At the EAM (force field) level, W3Re in Immm (+4.5% strain along [001], no Poisson relaxation) shows a lowest optical phonon at the zone centre (negative if imaginary) of 99.00 cm⁻¹.
According to DFT-PBEsol, thorium diantimonide in P4/nmm (+1.5% biaxial strain in (110), no Poisson relaxation) has a lowest optical phonon at the zone centre (negative if imaginary) of 46.46 cm⁻¹.